Calculated properties

The etch step (*Si)3Si(CH3) + HF(g) → (*Si)3SiF + CH4(g) (HF replacing CH3) on Si(111), with one CH3 on each top Si atom (1.15 nm² cell) was studied in RPBE//r2SCAN+rVV10 (remark: not checked against measurements), where its initial-state adsorption energy E_ad (negative for binding) equals -0.02 eV, its E_rxn (non-interacting products minus non-interacting reactants) equals -1.65 eV, its E(adsorbed products) − E(separated reactants) equals -1.58 eV and its desorption energy E_des of the volatile product equals -0.07 eV.
Within HSE06-D3(BJ)//r2SCAN+rVV10 with a ωB97M-V cluster correction, the reaction SiH3CH3(g) → SiH3* + CH3* (dissociative adsorption) at two bonded surface atoms (bare Ge and bare Ge) on otherwise hydrogen-terminated Ge(110) surface (1.36 nm² cell) (remark: not checked against measurements) is found to have a pre-reaction adsorption energy, negative when bound of -0.49 eV and a product energy referenced to the separated reactants of -1.63 eV.
The reaction O-H* + SiPh(OMe)3 → O-Si(OMe)3* + C6H6 (first ligand exchange) on low-cristobalite SiO2(101) with 4.9 single silanol groups per square nanometre (1.63 nm² cell) was studied in rev-vdW-DF2//r2SCAN+rVV10 (remark: not checked against measurements), where its pre-reaction adsorption energy, negative when bound equals -1.02 eV, its reaction energy with both reactants and products at infinite separation equals -1.87 eV, its reaction energy to the adsorbed product state, referenced to the separated reactants, before desorption equals -1.99 eV and its desorption energy of the gas-phase product equals 0.12 eV.
Within RPBE//r2SCAN+rVV10, the reaction Ga(CH3)3(g) → Ga(CH3)2* + CH3* (dissociative adsorption; Ga(CH3)2 goes to the N atom and CH3 to the Al atom) at two bonded surface atoms (bare Al and bare N) on clean (11-20) surface of AlN (1.07 nm² cell) (remark: not checked against measurements) is found to have a pre-reaction adsorption energy, negative when bound of -0.78 eV and a reaction energy at the most stable site found, from separated reactants to product of -0.44 eV.
Within HSE06-D3(BJ)//r2SCAN+rVV10, the etch step (*N)2(*NH)Si(OH) + HCl(g) → (*N)2SiCl(OH)···*NH2 (HCl adding across the Si-N back bond (to *NH)) on β-Si3N4(0001) (OH: 6.0 nm⁻², NH: 6.0 nm⁻²) (1.50 nm² cell) (remark: not checked against measurements; the surface is metastable, as it has a lower form) is found to have an initial-state adsorption energy E_ad (negative for binding) of -0.36 eV and a reaction energy from separated reactants to product at the most favorable site found of 1.16 eV.
Within ωB97M-V//r2SCAN+rVV10, the reaction GeH4(g) + H* → GeH3* + H2(g) (exchange with a surface group; the molecule's Ge atom gives one of its own H atoms to the leaving group, and takes the surface's) at a surface Ge atom next to Si on H-covered Si(001)-2×1 (2.36 nm² cell) (remark: not checked against measurements) is found to have a pre-reaction adsorption energy, negative when bound of -0.27 eV, a reaction energy with both reactants and products at infinite separation of -0.39 eV, a reaction energy to the adsorbed product state, referenced to the separated reactants, before desorption of -0.42 eV and a desorption energy of the gas-phase product of 0.03 eV.
The reaction SiHCl3(g) → SiHCl2* + Cl* (dissociative adsorption) at the two atoms of one dimer (bare Si and bare Si) on H-covered silicon (001) surface with 2×1 periodicity, apart from the reaction site, containing one Ga atom in the nearest like top-layer site not bonded to the reaction site (no H on Ga, 2.36 nm² cell) was studied in r2SCAN+rVV10 (remark: not checked against measurements), where its pre-reaction adsorption energy, negative when bound equals -0.48 eV and its product energy referenced to the separated reactants equals -2.44 eV.
Within RPBE//r2SCAN+rVV10, the etch step (*C)3Si(OH) + HBr(g) → (*C)2SiBr(OH) + *CH (HBr breaking the Si-C back bond) on OH-functionalized (0001) surface of 4H-SiC (one Si–OH bond per top Si atom) (0.98 nm² cell) (remark: not checked against measurements; on the hexagonally stacked one of this polytype's two terraces) is found to have an initial-state adsorption energy E_ad (negative for binding) of 0.05 eV and a relative energy of the product (separated reactants = 0) of 4.13 eV.
The etch step CH3F(g) → CH3 (on 1 O) + F (on 1 In and 1 Zn) (CH3F breaking its C-F bond) on bare amorphous InGaZnO4 surface (1.16 nm² cell) was studied in rev-vdW-DF2//r2SCAN+rVV10 (remark: not checked against measurements; one patch of a glass that a learned potential made), where its binding energy of the reactant on the surface before reaction (negative if bound) equals -0.67 eV and its energy of reaction, separated reactants to product equals -0.42 eV.
The reaction Mg(C5H5)2(g) + H* → MgC5H5* + C5H6(g) (exchange with a surface group; the molecule's C atom bonds to the surface group's H atom, and the rest of the molecule stays on the surface) at a surface N atom on H-covered (000-1) surface of GaN (H on three top atoms in four, 1.05 nm² cell) was studied in rev-vdW-DF2//r2SCAN+rVV10 (remark: not checked against measurements), where its pre-reaction adsorption energy, negative when bound equals -0.76 eV, its reaction energy with both reactants and products at infinite separation equals -0.02 eV and its reaction energy to the adsorbed product state, referenced to the separated reactants, before desorption equals 0.35 eV.
Within ωB97M-V//r2SCAN+rVV10, the ligand transfer O* + PCl3 → O-PCl2* + Cl*, which hands Cl to a top Ga atom (originally bonded to 3 O) on clean β-Ga2O3(010) surface (1.37 nm² cell) (remark: not checked against measurements; the surface is metastable, as it has a lower form) is found to have a binding energy of the reactant on the surface before reaction (negative if bound) of -1.18 eV and an energy of reaction, separated reactants to product of -3.54 eV.
The etch step *Mo + *OH + HBr(g) → *Mo-Br + H2O(g) (HBr turning OH into H2O; once the site has reacted with 1 HBr) on Mo(110), with half a layer of O in threefold hollows (2×1) (1.12 nm² cell) was studied in rev-vdW-DF2//r2SCAN+rVV10 (remark: not checked against measurements), where its binding energy of the reactant on the surface before reaction (negative if bound) equals -0.32 eV, its energy of the separated products relative to the separated reactants equals -0.68 eV and its ΔE_rxn (separated reactants → separated products, most favourable site found) equals -0.83 eV.